Task: estimate the BEEF-vdW on rescaled rev-vdW-DF2 geometries result for the P_Rh defect 5.2 Å below the Rh(110) surface (remark: the same calculation in rev-vdW-DF2 missed its lab check on pure metals).
Answer: E_subst for P replacing Rh, with μ(P) = E(PH3, gas) − (3/2)E(H2, gas) and μ(Rh) = E(solid Rh) per atom -0.46 eV

Task: estimate the RPBE on rescaled rev-vdW-DF2 geometries result for substitutional Nb at the Al site 2.2 Å below the Al/Ir-terminated IrAl(110) surface (remark: the same calculation in rev-vdW-DF2 missed its lab check on pure metals).
Answer: Nb_Al defect formation energy with chemical potentials from solid Nb and solid Al 0.90 eV and segregation energy ΔE_seg referenced to a like site 4.4 Å beneath the surface (negative values favour this site) -0.64 eV

Q: What does rev-vdW-DF2 give for In in place of one Ni atom 3.8 Å below the Ni-terminated δ-Ni2Si(100) surface (axes b < a < c, In relaxes off the site) (remark: this method missed its lab check on pure metals; the clean slab may be magnetic; a host atom moved far off its site)?
A: The substitutional formation energy E_f (μ_In from gaseous InH3 minus 3/2 H2, μ_Ni from ferromagnetic solid Ni) is 0.38 eV.

Q: What does rev-vdW-DF2 give for substitutional H on one Si site 2.5 Å below the Si-terminated (112) surface of tetragonal WSi2 (H sits at the side of the vacancy, whose formation is included) (remark: this method missed its lab check on pure metals)?
A: The substitution energy (H taken from gaseous ½ H2, Si returned to solid Si) is 1.68 eV and the segregation energy ΔE_seg referenced to a like site 4.4 Å beneath the surface (negative values favour this site) is -0.52 eV.

Task: estimate the BEEF-vdW on rescaled rev-vdW-DF2 geometries result for O_Ti in γ-TiAl(110) (Al termination, site depth 4.2 Å) (Miller indices in the 4-atom cell setting, O relaxes out of the substitutional position) (remark: the same calculation in rev-vdW-DF2 missed its lab check on pure metals).
Answer: ΔE for host + H2O(g) → host with O replacing one Ti + H2(g) + Ti(s) 0.40 eV

Q: What does RPBE on rescaled rev-vdW-DF2 geometries give for one Mo atom filling a single Co vacancy 0.7 Å beneath the Si-terminated (111) facet of CoSi2 (remark: the same calculation in rev-vdW-DF2 missed its lab check on pure metals; the thin clean slab is slightly more stable with its upper planes slid)?
A: The substitution energy ΔE_sub (Mo source: solid Mo, Co sink: bulk ferromagnetic Co) is 1.48 eV.

Task: estimate the RPBE on rescaled rev-vdW-DF2 geometries result for Ga in place of one Si atom 0.6 Å below the Si-terminated hexagonal MoSi2(10-11) surface (remark: the same calculation in rev-vdW-DF2 missed its lab check on pure metals).
Answer: E_subst for Ga replacing Si, with μ(Ga) = E(GaH3, gas) − (3/2)E(H2, gas) and μ(Si) = E(solid Si) per atom -1.16 eV and segregation energy ΔE_seg referenced to a like site 4.5 Å beneath the surface (negative values favour this site) -0.58 eV

Task: estimate the RPBE on rescaled rev-vdW-DF2 geometries result for Nb in place of one Si atom 4.9 Å below the Ni/Si-terminated NiSi(111) surface (axes b < a < c) (remark: the same calculation in rev-vdW-DF2 missed its lab check on pure metals).
Answer: Nb_Si defect formation energy with chemical potentials from solid Nb and solid Si 1.55 eV

Q: What does r2SCAN+rVV10 on rescaled rev-vdW-DF2 geometries give for F in place of one W atom 1.5 Å below the W(100) surface (F relaxes off the site) (remark: the same calculation in rev-vdW-DF2 missed its lab check on pure metals; metastable, as a structure with a displaced host atom lies over 1 eV lower)?
A: The substitution energy of F for W (F referenced to gas-phase HF minus ½ H2, W to solid W) is 4.52 eV and the segregation energy ΔE_seg referenced to a like site 4.6 Å beneath the surface (negative values favour this site) is -0.68 eV.

Q: What does r2SCAN+rVV10 on rescaled rev-vdW-DF2 geometries give for one W atom filling a single Pt vacancy 4.0 Å beneath the Si-terminated (011) facet of PtSi (axis convention b < a < c) (remark: the same calculation in rev-vdW-DF2 missed its lab check on pure metals)?
A: The W_Pt defect formation energy with chemical potentials from solid W and solid Pt is 1.58 eV.

Task: estimate the BEEF-vdW on rescaled rev-vdW-DF2 geometries result for the Ta_Ti defect 2.2 Å below the Ti(0001) surface (remark: the same calculation in rev-vdW-DF2 missed its lab check on pure metals; magnetic, but relaxed without spin).
Answer: Ta_Ti defect formation energy with chemical potentials from solid Ta and solid Ti 0.30 eV

Q: What does BEEF-vdW on rescaled rev-vdW-DF2 geometries give for Si occupying a single Nb vacancy 4.1 Å below the NbSi2(10-12) surface with Si termination (remark: the same calculation in rev-vdW-DF2 missed its lab check on pure metals)?
A: The Si_Nb defect formation energy with chemical potentials from solid Si and solid Nb is 4.10 eV.

Task: estimate the rev-vdW-DF2 result for a single Sn-for-Ti substitution 4.7 Å under the terminating Si plane of C54 TiSi2(111) (unit cell with a < b < c) (remark: this method missed its lab check on pure metals; the clean surface is partly reconstructed).
Answer: substitution energy E_sub (Sn from solid α-Sn, Ti to solid Ti) 4.57 eV

Q: What does RPBE on rescaled rev-vdW-DF2 geometries give for Ge in place of one Si atom 2.1 Å below the Ru/Si-terminated CsCl-type RuSi(110) surface (remark: the same calculation in rev-vdW-DF2 missed its lab check on pure metals)?
A: The Ge_Si defect formation energy with chemical potentials from solid Ge and solid Si is 1.07 eV and the segregation energy ΔE_seg referenced to a like site 4.2 Å beneath the surface (negative values favour this site) is 0.09 eV.

Task: estimate the RPBE on rescaled rev-vdW-DF2 geometries result for substitutional Cu at the Si site 3.0 Å below the Co/Si-terminated CoSi(100) surface (remark: the same calculation in rev-vdW-DF2 missed its lab check on pure metals; the clean slab may be magnetic).
Answer: Cu_Si defect formation energy with chemical potentials from solid Cu and solid Si 1.64 eV

Q: What does RPBE on rescaled rev-vdW-DF2 geometries give for ferromagnetic Co(0001) with one Co atom at a depth of 4.0 Å replaced by Ga (remark: the same calculation in rev-vdW-DF2 missed its lab check on pure metals)?
A: The substitutional formation energy E_f (μ_Ga from gaseous GaH3 minus 3/2 H2, μ_Co from ferromagnetic solid Co) is -1.41 eV.

Q: What does r2SCAN+rVV10 on rescaled rev-vdW-DF2 geometries give for Al in place of one Cu atom 1.0 Å below the Al-terminated θ-CuAl2(001) surface (remark: the same calculation in rev-vdW-DF2 missed its lab check on pure metals; run without spin, though it may be magnetic)?
A: The Al_Cu defect formation energy with chemical potentials from solid Al and solid Cu is 0.80 eV and the segregation energy ΔE_seg referenced to a like site 3.5 Å beneath the surface (negative values favour this site) is -0.20 eV.

Task: estimate the rev-vdW-DF2 result for Ge in place of one Ru atom 0.3 Å below the Ru(10-11) surface (remark: this method missed its lab check on pure metals).
Answer: Ge_Ru defect formation energy with chemical potentials from solid Ge and solid Ru -1.40 eV and segregation energy ΔE_seg referenced to a like site 4.4 Å beneath the surface (negative values favour this site) -1.68 eV

Task: estimate the rev-vdW-DF2 result for one P atom filling a single Ir vacancy 0.8 Å beneath the Si-terminated (011) facet of IrSi (axis convention b < a < c, P relaxes away from the substitutional site) (remark: this method missed its lab check on pure metals; metastable, as the impurity lies lower away from the site).
Answer: E_subst for P replacing Ir, with μ(P) = E(PH3, gas) − (3/2)E(H2, gas) and μ(Ir) = E(solid Ir) per atom 0.67 eV

Q: What does r2SCAN+rVV10 on rescaled rev-vdW-DF2 geometries give for Sn_Al in Al3Ti(110) (Al termination, depth 5.4 Å) (remark: the same calculation in rev-vdW-DF2 missed its lab check on pure metals)?
A: The substitution energy E_sub (Sn from solid α-Sn, Al to solid Al) is 0.43 eV.

Q: What does rev-vdW-DF2 give for the (100) face of iridium with one tin atom incorporated substitutionally in its first atomic layer (remark: this method missed its lab check on pure metals; the real surface reconstructs, unlike this one)?
A: The substitution energy E_sub (Sn from solid α-Sn, Ir to solid Ir) is -1.83 eV and the segregation energy ΔE_seg referenced to a like site 3.8 Å beneath the surface (negative values favour this site) is -2.53 eV.

Q: What does RPBE on rescaled rev-vdW-DF2 geometries give for the MnP-type RhSi(011) slab in which one Rh atom 0.5 Å below the Si-terminated surface is replaced by C (axis convention b < a < c, C relaxes away from the substitutional site) (remark: the same calculation in rev-vdW-DF2 missed its lab check on pure metals)?
A: The substitution energy E_subst with CH4 gas minus 2 H2 as the C source and solid Rh as the Rh sink is 5.10 eV.

Task: estimate the rev-vdW-DF2 result for P in place of one Si atom 5.6 Å below the Si-terminated ZrSi2(021) surface (axes c < a < b) (remark: this method missed its lab check on pure metals).
Answer: E_subst for P replacing Si, with μ(P) = E(PH3, gas) − (3/2)E(H2, gas) and μ(Si) = E(solid Si) per atom -0.70 eV

Task: estimate the r2SCAN+rVV10 on rescaled rev-vdW-DF2 geometries result for Si in place of one Mo atom 5.2 Å below the Mo(111) surface (remark: the same calculation in rev-vdW-DF2 missed its lab check on pure metals).
Answer: Si_Mo defect formation energy with chemical potentials from solid Si and solid Mo -0.10 eV

Q: What does BEEF-vdW on rescaled rev-vdW-DF2 geometries give for one Ag atom filling a single Mo vacancy 4.1 Å beneath the Si-terminated (110) facet of Mo3Si (remark: the same calculation in rev-vdW-DF2 missed its lab check on pure metals)?
A: The Ag_Mo defect formation energy with chemical potentials from solid Ag and solid Mo is 2.90 eV.

Q: What does rev-vdW-DF2 give for W in place of one Ru atom 4.2 Å below the Al/Ru-terminated RuAl(110) surface (remark: this method missed its lab check on pure metals)?
A: The W_Ru defect formation energy with chemical potentials from solid W and solid Ru is 1.30 eV.

Q: What does BEEF-vdW on rescaled rev-vdW-DF2 geometries give for substitutional B at the Si site 0.7 Å below the Si/Ti-terminated TiSi(210) surface (axes b < c < a) (remark: the same calculation in rev-vdW-DF2 missed its lab check on pure metals)?
A: The E_subst for B replacing Si, with μ(B) = E(BH3, gas) − (3/2)E(H2, gas) and μ(Si) = E(solid Si) per atom is 0.12 eV and the segregation energy ΔE_seg referenced to a like site 5.0 Å beneath the surface (negative values favour this site) is 0.51 eV.

Q: What does r2SCAN+rVV10 on rescaled rev-vdW-DF2 geometries give for Sb_Al in Al3Ta(110) (Al termination, depth 1.1 Å) (Sb moves off-site on relaxation) (remark: the same calculation in rev-vdW-DF2 missed its lab check on pure metals)?
A: The E_subst for Sb replacing Al, with μ(Sb) = E(SbH3, gas) − (3/2)E(H2, gas) and μ(Al) = E(solid Al) per atom is -0.50 eV and the segregation energy ΔE_seg referenced to a like site 4.0 Å beneath the surface (negative values favour this site) is -1.13 eV.

Q: What does BEEF-vdW on rescaled rev-vdW-DF2 geometries give for the P_Pd defect 3.9 Å below the Pd(100) surface (remark: the same calculation in rev-vdW-DF2 missed its lab check on pure metals)?
A: The E_subst for P replacing Pd, with μ(P) = E(PH3, gas) − (3/2)E(H2, gas) and μ(Pd) = E(solid Pd) per atom is -1.05 eV.

Task: estimate the r2SCAN+rVV10 on rescaled rev-vdW-DF2 geometries result for B in place of one Pt atom 4.6 Å below the Pt(111) surface (B relaxes off the site) (remark: the same calculation in rev-vdW-DF2 missed its lab check on pure metals).
Answer: E_subst for B replacing Pt, with μ(B) = E(BH3, gas) − (3/2)E(H2, gas) and μ(Pt) = E(solid Pt) per atom -1.06 eV

Task: estimate the RPBE on rescaled rev-vdW-DF2 geometries result for B_Si in TaSi2(10-12) (Si-terminated, top-plane site) (remark: the same calculation in rev-vdW-DF2 missed its lab check on pure metals).
Answer: E_subst for B replacing Si, with μ(B) = E(BH3, gas) − (3/2)E(H2, gas) and μ(Si) = E(solid Si) per atom 0.42 eV and segregation energy ΔE_seg referenced to a like site 4.2 Å beneath the surface (negative values favour this site) -0.25 eV

Q: What does BEEF-vdW on rescaled rev-vdW-DF2 geometries give for the Ga_Cu defect 5.4 Å below the Cu(100) surface (remark: the same calculation in rev-vdW-DF2 missed its lab check on pure metals)?
A: The E_subst for Ga replacing Cu, with μ(Ga) = E(GaH3, gas) − (3/2)E(H2, gas) and μ(Cu) = E(solid Cu) per atom is -1.73 eV.